Simulation summary

We ran HSE12 on the (11-20) surface of InAl2BAs4 (space group R3m) (7.9 Å film) (remark: doubtful: it includes the strain energy of another functional's geometry) and found that its surface energy γ is 0.47 J m-2.
We ran r²SCAN on an arsenic-on-sulfur substitution (AsS) (site 3 of 5) in NaPS$_{3}$ (space group P2$_{1}$/m) (1 out of 24) and found that its total magnetic moment per cell is 1 μB and its maximum local spin moment is 0.336 μB.
Measurements on AlSb (phase not stated) find an ionisation energy of 5.22 eV (photothreshold). When a (100)-oriented aluminium antimonide surface (space group P4$_{2}$/mnm) (15.0 Å slab) is calculated with BLYP, the ionization potential is 4.82 eV.
When VTa$_{3}$S$_{10}$ (space group Pm) is calculated with rVV10, the average volume per atom is 27.4 Å³/atom.